First-principles data

According to MACE-MPA-0 (machine-learned potential), Fe5Mn3 [Cmm2, no. 35] has a bulk modulus of 131 GPa.
At the Stillinger-Weber (force field) level, Zn5HgS6 [Pm, no. 6] shows a bulk modulus of 83 GPa.
At the GGA-PBE level, AlGa2P2As [P3m1, no. 156] (on the lattice of In2AlP2As) shows a bulk modulus of 32 GPa.
At the PET-OMAD-S (machine-learned potential) level, ZnGeN2 [R3m] shows a bulk modulus of 158 GPa.
According to PET-OMAD-S (machine-learned potential), ordered Ta0.5Nb0.5N [P3m1, no. 156] has a bulk modulus of 249 GPa.
According to GGA-PBEsol, marcasite-type ruthenium diantimonide [Pnnm, no. 58] has a bulk modulus of 132 GPa.
At the GGA-PBE level, cubic VSrO3 (at 12 GPa) shows a bulk modulus of 233 GPa.
At the PBE+D4 level, ordered AlP0.5As0.5 [P-4m2, no. 115] shows a bulk modulus of 81 GPa.
At the GGA-PBEsol level, Ge2SiN4 [Fd-3m, no. 227] shows a bulk modulus of 261 GPa.
At the optB88-vdW level, MoSeTe [P-6m2, no. 187] shows a bulk modulus of 52 GPa.
At the GGA-PBEsol level, AlSc5N6 [P-6m2, no. 187] shows a bulk modulus of 174 GPa.
According to MACE-MPA-0 (machine-learned potential), HfNb3O8 [Immm] has a bulk modulus of 224 GPa.
According to Stillinger-Weber (force field), Hg6S3Se2Te [P3m1] has a bulk modulus of 56 GPa.
At the MACE-MPA-0 (machine-learned potential) level, In2CdGeO6 [P-6m2, no. 187] shows a bulk modulus of 81 GPa.
At the optB86b-vdW level, fcc metallic silver shows a bulk modulus of 108 GPa. As measured, it has a bulk modulus of 100 GPa (fcc).
At the GGA-PBEsol level, VTaC2 [P4/mmm, no. 123] shows a bulk modulus of 329 GPa.